Computed values

Within HSE06, the O site occupied by H in a stack of amorphous HfO2 between two Ti3AlC(001) contacts (1.8 angstrom from the electrode's outer atomic plane at interface no. 1, bonding partners 1 Al and 2 Hf, 7.2×10¹³ per square centimetre) (remark: one site in one model; run without spin) is found to have a change in the electrode's Bader electron count caused by the defect of 0.42 and a Bader effective charge of the H atom (negative = electrons gained) of -0.79 e.
Within LAK, La on Zr's site in a stack of orthorhombic Hf0.5Zr0.5O2 between W(001) electrodes with 6.0 more O per nm² (2.7 Å from the electrode's outer plane at interface 1, at a site bonded to 7 O, 7.5×10¹³ per cm²) (remark: one site in one model) is found to have a change in the electrode's Bader electron count caused by the defect of -0.64 and a Bader effective charge of the La atom (negative = electrons gained) of 2.11 e.